DFT results

formula	symmetry	system	method	remark	result
Ag₃TiAl₄	#123	-	HSE06	-	formation energy -0.13 eV/atom
Sb2O5	C2/c	-	GGA-PBEsol	-	theoretical smallest direct gap 0.759 eV
Ga2AsP	Cmmm	-	PBEsol0+SOC	-	volume 22.2 Å³/atom
MnFeGa	#107	-	PET-OMat-S (machine-learned potential)	-	formation energy -0.05 eV/atom
HfPb2	P4/nmm	-	OFR2	-	volume 25.3 Å³/atom
Ba4SiGeTe4Se4	Pm	-	GGA-PBEsol	-	hole mass (harmonic mean over directions) 0.306 m_e
MoSbBi	#139	-	vdW-DF-cx	doubtful: it includes the strain energy of another functional's geometry	formation energy 0.10 eV/atom
Ru₃Al₅	#187	-	HSE06	-	theoretical band gap 0.00 eV
Sr₂La₂Ag₂Se₃S₃	#8	-	r²SCAN	-	volume 26.6 Å³/atom
Cu2SiSTeSe	P21	-	LDA	-	volume 20.3 Å³/atom
AlGaNAs	#26	-	HSE06	-	theoretical band gap 0.55 eV
Sn₅PbSi₄Ge₂	#1	-	HSE06	-	theoretical band gap 0.44 eV
Cd₆SSe₂Te₃	#6	-	HISS	-	theoretical smallest direct gap 1.637 eV; hole mass (harmonic mean over directions) 0.289 m_e
Sb₃GaN₄	#156	-	N12	-	lowest optical phonon at the zone centre (negative if imaginary) 49.39 cm⁻¹
VIr2Zn	P4/mmm	-	HSE06	doubtful: it includes the strain energy of another functional's geometry	formation energy -0.50 eV/atom
Al₂B₃N₅	#119	at 8 GPa	GGA-PBEsol	without LO-TO splitting	highest zone-center phonon frequency 1145 cm-1